Relaxed structures from a DFT study of P on S's site at the S core of the 30° Shockley partial in ZnS (F-43m)

They can include metastable forms and reference structures, such as a clean host or a free molecule. Learned potentials proposed many of the starting structures, and made any amorphous part.

The defect in the dipole's cell (PS287Zn288, charge -1), relaxed in r2SCAN:
576
Lattice="20.4859 -18.6917 0.9476 19.2474 18.6917 -1.1336 0 0 15.2456" pbc="T T T"
Zn 12.666 9.686 -0.462
Zn 25.894 9.741 -0.524
S 12.692 12.033 -0.453
S 25.883 12.058 -0.482
S 21.546 5.83 -0.372
Zn 17.097 6.568 -0.368
Zn 23.736 6.619 -0.427
S 17.091 8.91 -0.397
S 23.703 8.947 -0.443
Zn 19.293 9.701 -0.393
S 19.309 12.038 -0.369
Zn 14.904 12.806 -0.379
Zn 21.509 12.837 -0.399
Zn 21.625 3.498 -0.289
S 21.547 15.171 -0.333
Zn 17.169 15.938 -0.29
Zn 19.651 0.385 -0.097
Zn 17.586 -2.744 0.108
Zn 24.2 -2.721 0.105
Zn 12.941 0.295 0.122
S 15.421 -3.555 0.193
S 28.761 -3.443 0.201
Zn 15.456 -5.872 0.269
Zn 28.743 -5.798 0.299
S 13.285 -6.708 0.381
Zn 11.05 -2.809 0.522
Zn 8.843 -5.885 0.557
S 8.832 -3.581 0.633
S 35.442 -3.547 0.647
Zn 30.997 -2.681 0.575
Zn 4.501 -2.713 0.744
S 4.578 -0.375 0.847
S 37.782 -0.414 0.766
Zn 8.932 0.389 0.829
Zn 35.597 0.373 0.834
S 31.111 -0.371 0.863
Zn 2.408 0.413 0.912
S 35.744 2.707 1.009
P 10.988 -0.569 1.134
Zn 4.813 3.531 1.082
S 9.258 2.727 1.152
Zn 31.389 3.543 1.157
S 31.436 5.869 1.202
Zn 7.108 6.623 1.228
S 29.204 2.856 1.297
Zn 11.537 3.372 1.414
S 11.548 5.751 1.399
Zn 27.025 6.662 1.363
S 13.771 8.893 1.45
S 27.001 8.98 1.371
Zn 24.799 12.85 1.432
S 18.236 5.819 1.542
S 24.848 5.842 1.469
Zn 13.758 6.54 1.484
Zn 20.433 6.601 1.533
S 20.405 8.935 1.51
Zn 15.977 9.68 1.504
Zn 22.603 9.725 1.469
S 16.003 12.023 1.526
S 22.602 12.055 1.499
Zn 18.208 12.815 1.54
S 27.152 -0.434 1.632
S 16.124 2.695 1.592
S 22.742 2.718 1.62
Zn 18.313 3.485 1.62
Zn 24.924 3.509 1.555
S 18.258 15.153 1.61
Zn 20.462 15.959 1.583
S 20.743 -0.398 1.83
Zn 16.436 0.379 1.838
Zn 22.922 0.389 1.8
S 14.327 -0.472 1.923
S 23.078 -15.944 2.028
S 18.7 -3.516 2.024
S 25.333 -3.506 2.024
Zn 20.886 -2.727 1.988
Zn 27.543 -2.696 2.042
Zn 18.69 -15.182 2.074
S 18.76 -12.848 2.142
S 25.369 -12.821 2.107
Zn 20.961 -12.057 2.103
S 20.983 -9.722 2.127
Zn 23.187 -8.942 2.122
S 23.177 -6.607 2.09
Zn 18.753 -5.844 2.106
Zn 25.384 -5.834 2.12
Zn 14.341 -2.789 2.114
Zn 29.211 0.604 2.057
Zn 14.39 -12.08 2.237
S 27.618 -9.72 2.18
Zn 16.581 -8.963 2.187
S 16.564 -6.638 2.176
S 29.849 -6.603 2.224
S 14.392 -9.761 2.275
Zn 29.835 -8.959 2.273
Zn 12.186 -6.01 2.311
S 12.226 -3.729 2.304
Zn 9.963 -8.974 2.406
S 9.953 -6.661 2.447
Zn 32.072 -5.862 2.394
S 32.117 -3.524 2.468
Zn 7.765 -2.732 2.533
S 5.564 -3.517 2.636
Zn 34.34 -2.749 2.558
S 7.74 -0.399 2.683
S 34.491 -0.417 2.72
Zn 38.871 0.39 2.683
S 1.318 -0.393 2.813
Zn 32.269 0.345 2.813
Zn 5.618 0.435 2.785
Zn 34.645 3.489 2.925
S 32.46 2.7 3.032
S 5.909 2.757 2.993
Zn 8.166 3.486 3.058
S 8.208 5.832 3.144
Zn 30.336 6.643 3.123
S 10.452 8.918 3.243
Zn 28.203 3.592 3.272
S 28.132 5.918 3.254
Zn 10.441 6.557 3.285
Zn 12.666 9.682 3.347
Zn 25.905 9.756 3.286
S 25.902 12.079 3.323
S 11.061 -0.588 3.357
S 12.767 2.645 3.371
S 26.04 2.72 3.441
S 14.903 5.794 3.401
S 21.553 5.834 3.438
Zn 17.106 6.577 3.441
Zn 23.745 6.623 3.377
S 17.093 8.916 3.413
S 23.713 8.954 3.367
Zn 19.295 9.704 3.417
S 12.691 12.027 3.355
S 19.308 12.041 3.442
Zn 14.901 12.806 3.432
Zn 21.508 12.836 3.411
S 19.445 2.717 3.541
Zn 14.966 3.453 3.47
Zn 21.632 3.502 3.517
S 21.544 15.169 3.478
Zn 17.168 15.939 3.525
Zn 26.25 0.371 3.629
S 24.033 -0.387 3.718
Zn 13.169 0.347 3.742
Zn 19.651 0.391 3.731
S 17.488 -0.406 3.781
Zn 21.982 -15.163 3.938
S 22.008 -3.498 3.908
Zn 17.599 -2.734 3.93
Zn 24.209 -2.712 3.911
S 19.779 -15.966 3.972
S 22.06 -12.827 4.006
Zn 24.271 -12.043 4.013
S 24.304 -9.702 4.031
Zn 19.878 -8.946 4.037
S 19.864 -6.613 4.016
S 26.531 -6.579 4.035
Zn 22.064 -5.831 3.992
S 15.431 -3.545 4.035
S 28.764 -3.41 3.997
S 15.474 -12.868 4.132
Zn 17.666 -12.07 4.057
S 17.682 -9.737 4.09
Zn 26.518 -8.925 4.077
Zn 15.459 -5.867 4.091
Zn 28.741 -5.767 4.103
Zn 11.087 -2.86 4.12
Zn 13.293 -9.007 4.2
S 13.289 -6.699 4.227
S 11.079 -9.729 4.299
Zn 8.861 -5.848 4.36
S 8.866 -3.523 4.413
Zn 31.023 -2.728 4.387
Zn 29.309 0.606 4.384
S 35.442 -3.546 4.459
Zn 9.014 0.349 4.498
Zn 4.497 -2.717 4.555
S 37.786 -0.413 4.587
Zn 35.596 0.368 4.636
S 4.552 -0.382 4.675
Zn 2.392 0.416 4.735
S 31.366 -0.462 4.81
S 35.745 2.705 4.816
S 9.338 2.649 4.941
Zn 4.811 3.533 4.898
Zn 31.428 3.56 4.953
S 31.451 5.884 5.014
Zn 7.107 6.622 5.042
S 29.262 2.852 5.195
Zn 11.594 3.374 5.238
S 11.556 5.748 5.204
Zn 27.029 6.675 5.161
S 27.009 8.994 5.183
Zn 24.81 12.862 5.239
Zn 24.927 3.513 5.322
S 24.853 5.848 5.279
Zn 13.765 6.544 5.295
Zn 20.433 6.603 5.34
S 13.772 8.896 5.261
S 20.409 8.938 5.319
Zn 15.979 9.683 5.315
Zn 22.607 9.73 5.276
S 16.005 12.025 5.337
S 22.611 12.062 5.306
S 16.113 2.702 5.406
S 22.743 2.724 5.43
Zn 18.307 3.483 5.429
S 18.236 5.819 5.352
Zn 18.21 12.816 5.352
S 18.263 15.154 5.423
Zn 20.469 15.958 5.397
S 27.408 -0.335 5.588
Zn 16.322 0.374 5.639
Zn 22.917 0.395 5.598
S 14.154 -0.415 5.71
S 20.739 -0.395 5.655
S 23.076 -15.942 5.839
S 25.37 -3.47 5.832
Zn 20.887 -2.724 5.805
Zn 27.576 -2.639 5.846
Zn 18.691 -15.182 5.885
S 25.368 -12.82 5.92
Zn 20.964 -12.052 5.917
S 20.99 -9.716 5.94
Zn 23.194 -8.93 5.933
S 23.193 -6.592 5.902
Zn 18.754 -5.836 5.923
Zn 25.401 -5.808 5.925
S 18.698 -3.507 5.851
Zn 14.282 -2.744 5.905
S 18.764 -12.847 5.955
Zn 14.4 -12.062 6.05
S 27.619 -9.721 5.99
Zn 16.586 -8.95 6.004
S 16.564 -6.624 6.002
S 29.849 -6.604 6.027
S 14.396 -9.742 6.105
Zn 29.835 -8.961 6.079
Zn 12.162 -5.874 6.104
S 12.124 -3.565 6.07
Zn 9.969 -8.945 6.209
Zn 32.079 -5.891 6.213
S 9.955 -6.627 6.253
S 32.133 -3.557 6.299
Zn 7.799 -2.697 6.346
S 5.593 -3.504 6.436
Zn 34.351 -2.766 6.377
S 7.865 -0.375 6.421
Zn 5.713 0.413 6.548
Zn 38.879 0.389 6.503
S 1.327 -0.394 6.642
S 34.568 -0.433 6.577
Zn 32.415 0.408 6.654
Zn 34.694 3.51 6.739
S 5.936 2.747 6.787
Zn 8.198 3.448 6.843
S 32.504 2.732 6.85
S 8.22 5.809 6.936
Zn 30.341 6.665 6.919
Zn 28.148 3.627 7.041
S 28.132 5.937 7.07
Zn 10.444 6.555 7.092
S 10.453 8.917 7.05
Zn 25.9 9.756 7.096
S 25.893 12.076 7.136
S 12.763 2.675 7.201
S 14.905 5.803 7.215
S 21.546 5.833 7.248
Zn 23.737 6.624 7.18
S 17.097 8.921 7.224
S 23.709 8.954 7.177
Zn 12.669 9.674 7.164
Zn 19.299 9.709 7.226
S 12.698 12.02 7.178
Zn 14.909 12.797 7.248
Zn 21.518 12.842 7.22
S 26.012 2.753 7.258
Zn 14.96 3.462 7.29
Zn 21.617 3.501 7.319
Zn 17.109 6.582 7.251
S 19.317 12.046 7.252
S 21.567 15.176 7.287
Zn 17.18 15.933 7.341
Zn 26.19 0.425 7.392
S 19.429 2.714 7.352
S 10.95 -0.537 7.475
S 24.029 -0.387 7.523
Zn 19.593 0.385 7.53
S 17.411 -0.397 7.578
Zn 13.002 0.358 7.619
S 22.017 -3.494 7.721
Zn 17.557 -2.725 7.739
Zn 24.219 -2.716 7.713
S 19.783 -15.965 7.783
Zn 21.987 -15.165 7.752
S 22.063 -12.828 7.818
Zn 24.272 -12.042 7.826
S 24.306 -9.701 7.842
Zn 19.886 -8.94 7.849
S 19.871 -6.608 7.828
S 26.531 -6.576 7.844
Zn 22.07 -5.827 7.802
S 15.372 -3.504 7.837
S 28.759 -3.428 7.813
S 15.486 -12.852 7.946
Zn 17.679 -12.059 7.87
S 17.69 -9.728 7.903
Zn 26.518 -8.924 7.885
Zn 15.437 -5.831 7.9
Zn 28.745 -5.792 7.912
Zn 13.277 -8.939 8.003
S 13.248 -6.618 8.026
Zn 11.025 -2.729 8.011
S 11.077 -9.706 8.107
Zn 8.85 -5.849 8.173
S 8.839 -3.538 8.233
Zn 30.996 -2.767 8.178
S 35.453 -3.555 8.279
Zn 4.525 -2.71 8.359
S 37.814 -0.42 8.417
Zn 9.091 0.372 8.388
S 4.633 -0.373 8.468
S 31.212 -0.41 8.516
Zn 2.453 0.409 8.54
Zn 35.643 0.378 8.481
S 35.764 2.71 8.638
Zn 4.833 3.524 8.695
S 9.315 2.699 8.774
Zn 31.469 3.588 8.752
S 31.442 5.896 8.819
Zn 7.116 6.617 8.833
Zn 29.261 0.628 8.874
S 29.255 2.874 8.966
S 11.556 5.768 9.02
Zn 27.017 6.685 8.976
S 27.005 9 8.997
Zn 11.568 3.397 9.054
Zn 24.89 3.534 9.14
S 24.842 5.861 9.091
Zn 13.768 6.547 9.113
Zn 20.426 6.604 9.15
S 13.777 8.898 9.078
S 20.407 8.939 9.13
Zn 15.984 9.681 9.13
Zn 22.604 9.733 9.086
S 22.612 12.065 9.119
Zn 24.811 12.868 9.053
S 16.098 2.703 9.223
S 22.723 2.724 9.238
Zn 18.292 3.482 9.243
S 18.23 5.819 9.164
S 16.013 12.024 9.153
Zn 18.218 12.815 9.165
S 18.277 15.152 9.237
Zn 20.484 15.958 9.206
S 20.713 -0.396 9.444
S 27.322 -0.379 9.381
Zn 22.891 0.397 9.398
Zn 16.274 0.374 9.473
S 23.095 -15.946 9.645
S 18.679 -3.503 9.648
S 25.366 -3.475 9.647
Zn 20.872 -2.725 9.608
S 14.099 -0.4 9.569
Zn 18.711 -15.178 9.702
S 25.377 -12.826 9.725
Zn 20.971 -12.051 9.73
Zn 23.197 -8.932 9.745
S 23.195 -6.594 9.713
Zn 18.746 -5.833 9.727
Zn 25.401 -5.819 9.739
Zn 14.245 -2.723 9.743
Zn 27.584 -2.725 9.681
S 18.771 -12.845 9.767
S 20.995 -9.716 9.751
S 27.622 -9.722 9.794
Zn 16.581 -8.938 9.808
S 16.551 -6.612 9.8
S 29.852 -6.604 9.84
Zn 14.399 -12.042 9.852
S 14.386 -9.721 9.895
Zn 29.839 -8.964 9.89
Zn 12.135 -5.824 9.941
S 12.072 -3.507 9.946
Zn 9.966 -8.938 10.023
Zn 32.078 -5.876 10.02
S 9.945 -6.622 10.07
S 32.119 -3.525 10.098
Zn 34.352 -2.769 10.183
Zn 7.81 -2.713 10.17
S 5.596 -3.497 10.255
S 7.932 -0.38 10.274
Zn 38.911 0.39 10.321
S 1.358 -0.395 10.442
S 34.496 -0.424 10.36
Zn 5.76 0.412 10.374
Zn 32.347 0.419 10.433
Zn 34.69 3.511 10.547
S 5.936 2.749 10.601
S 32.484 2.736 10.655
Zn 8.179 3.497 10.66
S 8.214 5.844 10.749
Zn 30.341 6.663 10.74
Zn 28.121 3.621 10.877
S 28.132 5.922 10.87
Zn 10.446 6.565 10.91
S 10.455 8.926 10.865
Zn 25.894 9.763 10.909
S 12.73 2.657 11.011
S 14.898 5.789 11.031
Zn 23.724 6.633 10.996
S 17.096 8.913 11.038
S 23.704 8.96 10.989
Zn 12.669 9.686 10.975
Zn 19.297 9.704 11.04
S 12.694 12.035 10.985
S 25.889 12.08 10.952
Zn 21.518 12.84 11.034
S 25.993 2.751 11.058
Zn 14.935 3.442 11.11
Zn 21.599 3.504 11.131
S 21.537 5.835 11.059
Zn 17.102 6.572 11.067
S 19.317 12.041 11.066
Zn 14.908 12.803 11.057
S 21.567 15.174 11.102
Zn 17.178 15.936 11.146
Zn 26.158 0.44 11.248
S 19.418 2.712 11.161
S 24.012 -0.394 11.315
Zn 19.577 0.382 11.328
S 17.403 -0.404 11.383
S 22.009 -3.499 11.521
Zn 17.545 -2.731 11.546
Zn 24.209 -2.725 11.532
Zn 12.953 0.338 11.478
S 19.797 -15.966 11.599
Zn 22.003 -15.168 11.559
S 22.069 -12.83 11.629
Zn 24.28 -12.047 11.632
S 19.868 -6.613 11.629
Zn 22.066 -5.832 11.611
S 15.362 -3.51 11.648
S 28.755 -3.437 11.639
S 15.478 -12.853 11.744
Zn 17.676 -12.062 11.676
S 17.686 -9.732 11.702
S 24.307 -9.705 11.652
Zn 19.883 -8.944 11.656
Zn 26.52 -8.931 11.693
S 26.529 -6.58 11.657
Zn 15.431 -5.833 11.708
Zn 28.745 -5.807 11.731
Zn 13.275 -8.946 11.808
S 13.245 -6.628 11.828
S 11.074 -9.714 11.915
Zn 11.023 -2.735 11.923
Zn 8.849 -5.852 11.997
Zn 30.994 -2.76 12.002
S 8.837 -3.541 12.068
S 35.448 -3.547 12.085
Zn 4.524 -2.71 12.179
S 37.787 -0.414 12.206
Zn 9.013 0.404 12.225
S 11.053 -0.516 12.346
S 4.64 -0.372 12.277
S 31.186 -0.402 12.311
Zn 35.605 0.378 12.274
Zn 2.46 0.408 12.35
S 35.751 2.71 12.444
Zn 4.828 3.524 12.509
S 9.276 2.728 12.585
Zn 31.458 3.577 12.586
S 31.436 5.885 12.632
Zn 7.11 6.628 12.651
Zn 29.249 0.625 12.803
S 29.241 2.872 12.774
S 11.549 5.759 12.835
Zn 27.011 6.681 12.782
S 27.001 8.993 12.8
Zn 11.545 3.377 12.871
S 24.836 5.861 12.895
Zn 13.759 6.542 12.925
S 13.773 8.896 12.887
S 20.405 8.934 12.945
Zn 15.98 9.68 12.94
Zn 22.601 9.729 12.904
S 22.607 12.061 12.934
Zn 24.805 12.865 12.871
S 16.102 2.691 13.035
S 22.712 2.723 13.039
Zn 24.877 3.539 12.962
S 18.23 5.813 12.979
Zn 20.426 6.599 12.969
S 16.007 12.023 12.962
Zn 18.213 12.814 12.974
S 18.266 15.152 13.044
Zn 20.472 15.958 13.014
Zn 18.293 3.476 13.061
S 20.706 -0.406 13.23
S 27.291 -0.389 13.17
Zn 22.867 0.397 13.192
Zn 16.309 0.36 13.308
S 18.686 -3.517 13.443
Zn 20.873 -2.733 13.414
S 14.159 -0.41 13.447
S 23.093 -15.947 13.461
Zn 18.702 -15.181 13.509
S 25.376 -12.826 13.537
Zn 20.967 -12.055 13.537
S 23.188 -6.598 13.523
Zn 18.747 -5.844 13.532
S 25.355 -3.48 13.46
Zn 27.574 -2.733 13.517
S 18.765 -12.847 13.574
S 20.989 -9.719 13.56
S 27.62 -9.715 13.608
Zn 16.582 -8.957 13.613
Zn 23.194 -8.936 13.555
S 16.558 -6.633 13.595
Zn 25.396 -5.824 13.556
Zn 14.258 -2.725 13.575
Zn 14.396 -12.064 13.662
S 14.389 -9.747 13.689
Zn 29.838 -8.963 13.706
S 29.852 -6.606 13.656
Zn 9.965 -8.957 13.838
Zn 12.155 -5.882 13.771
Zn 32.073 -5.864 13.834
S 12.112 -3.586 13.817
S 9.949 -6.645 13.883
S 32.111 -3.519 13.912
Zn 34.341 -2.762 13.994
Zn 7.803 -2.71 14.001
S 5.588 -3.501 14.077
S 7.869 -0.376 14.131
Zn 38.885 0.39 14.117
S 1.335 -0.393 14.238
S 34.489 -0.423 14.159
Zn 5.713 0.416 14.214
Zn 32.323 0.395 14.296
S 5.915 2.752 14.422
Zn 34.67 3.502 14.362
S 32.475 2.726 14.472
Zn 8.155 3.505 14.48
S 8.206 5.851 14.567
Zn 30.332 6.641 14.564
Zn 28.111 3.626 14.708
S 28.117 5.931 14.671
Zn 10.441 6.564 14.721
S 10.452 8.924 14.679
S 12.725 2.627 14.82
S 14.894 5.779 14.84
S 25.976 2.747 14.852
Zn 14.927 3.426 14.912
Zn 26.101 0.428 15.03
S 19.441 2.711 14.974
S 23.949 -0.4 15.104
S 17.494 -0.417 15.184
S 21.998 -3.505 15.331
S 19.785 -15.966 15.407
Zn 21.991 -15.167 15.369
S 22.063 -12.83 15.439
Zn 24.274 -12.048 15.443
S 19.86 -6.617 15.441
Zn 22.059 -5.836 15.423
Zn 17.669 -12.068 15.488
S 17.68 -9.737 15.515
S 24.303 -9.707 15.464
Zn 19.878 -8.949 15.467
Zn 26.517 -8.932 15.509
S 26.526 -6.585 15.47
S 15.473 -12.86 15.558
Zn 13.289 -9.013 15.616
S 11.073 -9.733 15.729
